copper gallium tin selenide (CuGaSnSe4) (I-4) was studied in hybrid DFT (HSE06), where its net magnetic moment μ equals 0.0 μ_B/atom.
Mg2InPN4 (Pc) was studied in DFT (r2SCAN), where its net magnetic moment μ equals 0.0 μ_B/atom.